First-principles data

Formula  Symmetry  System  Method  Remark  γ$_{surf}$ [J m⁻²]
triclinic Te$_{7}$O$_{6}$F$_{30}$  P-1  (010) surface plane  r2SCAN+rVV10  -  0.14
Mg13Cu15Be5  Cm  (001) surface  r2SCAN  -  0.80
TlLaW2O8  I-4  (100) surface  r2SCAN  -  0.60
tetragonal Mn$_{2}$C  I4$_{1}$/amd  (001) surface plane  r2SCAN  -  1.49
Pt$_{2}$Bi$_{2}$O$_{7}$ pyrochlore  -  (110) surface plane  r2SCAN  -  1.11
cubic OsSc$_{2}$  Fd-3m  (311) surface plane  r2SCAN  -  1.60
monoclinic Hf$_{5}$Y$_{4}$N$_{10}$  Cm  (001) surface plane  r2SCAN  -  1.36
NaCoTiO4  Pmmn  (010) surface, another cut, no spin  r2SCAN  may be polar  1.35